First-principles data

DFT-LDA run on InGa2N3 (space group Cmc21), uniaxial [100] strain of -1% finished: calculated minimum direct band gap = 0.948 eV
PBE0@PBE run on GeSiO4 (space group I-4), uniaxial [100] strain of -2% finished: calculated minimum direct band gap = 7.386 eV